First-principles data

Calculations on the point defect Ga_Pt in hexagonal PdPtSn (P-62m) (1 in 9) with DFT (PBEsol) yield a near-Fermi-level density of states (DOS, window half-width ≈ 0.4 eV) of 0.287 states/eV per atom.
With r2SCAN meta-GGA, we obtain for orthorhombic TiNb₃Mo₄ (Pmmm) a near-Fermi-level density of states (DOS, window half-width ≈ 0.4 eV) of 0.942 states/eV per atom.
With DFT (PBEsol), we obtain for the (100) surface plane of tetragonal In₅PAs₄ (I4/mmm) (4.0 Å film) a near-Fermi-level density of states (DOS, window half-width ≈ 0.2 eV) of 0.341 states/eV per atom.
Calculations on monoclinic Ti₃RhCo₄Ir₄ (P2/m) with DFT-LDA yield a near-Fermi-level density of states (DOS, window half-width ≈ 0.4 eV) of 1.156 states/eV per atom, a DOS spin polarization near EF of -8.34 % and a largest on-site spin moment of 0.304 μB.